Compound  Case  Functional  Remark  Binding energy to a neighbouring Ni vacancy (positive if they attract) [eV]  Barrier to hop into a neighbouring Ni vacancy [eV]
Ni-site Al in amorphous Ni₆₀Nb₄₀  average over sites  RPBE on r2SCAN geometries  not checked against measurements; a learned potential made the glass; only 1 site gave a value; sites were chosen for an easy hop of the host's atom  0.05  0.03